With r²SCAN, we obtain for Ti3VIn2N2 (space group P3m1) an electrons per atom (filled shells, In 5p) of 2.3, a band centre from the Fermi level (filled shells, In 5p) of -3.43 eV, an electrons per atom (filled shells, N 2p) of 4.1 and a band centre from the Fermi level (filled shells, N 2p) of -5.77 eV. Calculations on filled skutterudite CaRu4P12 with r²SCAN yield an electrons per atom (filled shells, Ru 4d) of 7.5, a band centre from the Fermi level (filled shells, Ru 4d) of -2.10 eV, an electrons per atom (filled shells, P 3p) of 3.4 and a band centre from the Fermi level (filled shells, P 3p) of -3.69 eV. With r²SCAN, we obtain for Au10ZnIn6 (space group C2/m) an electrons per atom (filled shells, In 5p) of 2.2 and a band centre from the Fermi level (filled shells, In 5p) of -3.88 eV. With r2SCAN+rVV10, we obtain for K2Mg2Se2S (space group C2/m) an electrons per atom (filled shells, K 3p) of 6.0, a band centre from the valence band top (filled shells, K 3p) of -13.00 eV, an electrons per atom (filled shells, Se 4p) of 5.4, a band centre from the valence band top (filled shells, Se 4p) of -1.45 eV, an electrons per atom (filled shells, S 3p) of 5.5 and a band centre from the valence band top (filled shells, S 3p) of -1.05 eV. With r²SCAN, we obtain for Ta3W (space group R-3m) an electrons per atom (filled shells, Ta 5d) of 4.0, a band centre from the Fermi level (filled shells, Ta 5d) of -1.88 eV, an electrons per atom (filled shells, W 5d) of 5.0 and a band centre from the Fermi level (filled shells, W 5d) of -2.03 eV. With r²SCAN, we obtain for MgNiPt2 (space group I4/mmm) an electrons per atom (filled shells, Ni 3d) of 8.7, a band centre from the Fermi level (filled shells, Ni 3d) of -2.20 eV, an electrons per atom (filled shells, Pt 5d) of 9.2 and a band centre from the Fermi level (filled shells, Pt 5d) of -3.42 eV. Calculations on TaSbO5 (space group C2/c) with r²SCAN yield an electrons per atom (filled shells, O 2p) of 5.0 and a band centre from the valence band top (filled shells, O 2p) of -2.92 eV. Calculations on Pd8Sn2Bi (space group C2/m) with r²SCAN yield an electrons per atom (filled shells, Pd 4d) of 9.4, a band centre from the Fermi level (filled shells, Pd 4d) of -2.81 eV, an electrons per atom (filled shells, Sn 5s) of 1.3, a band centre from the Fermi level (filled shells, Sn 5s) of -8.16 eV, an electrons per atom (filled shells, Sn 5p) of 2.5 and a band centre from the Fermi level (filled shells, Sn 5p) of -3.99 eV.